DFT results

Within r²SCAN+rVV10, the reaction Ru(EtCp)2 → Ru(EtCp)* + EtCp* (Ru(EtCp)2 = bis(ethylcyclopentadienyl)ruthenium) on model native oxide of W: a-WO3, 4.1 OH nm⁻² (1.46 nm² cell) (remark: not checked against measurements; one patch of a glass that a learned potential made) is found to have a reaction energy (from the separated reactants to the adsorbed products) of 0.73 eV.